| Compound | Space group | Theory | Calculated band gap E_g [eV] | measured |
|---|---|---|---|---|
| Zr2Rh2In | P4/mbm | r²SCAN | 0.00 | - |
| LiBeP | P4/nmm | TASK | 2.04 | - |
| orthorhombic Li2CsF3 | Cmc21, no. 36 | DD-r2SCANH with spin-orbit coupling | 12.39 | - |
| cubic Y2SrS4 | Fd-3m, no. 227 | HSE06 | 3.53 | Y2SrS4 (orthorhombic, Pnma): band gap = 3.1 eV |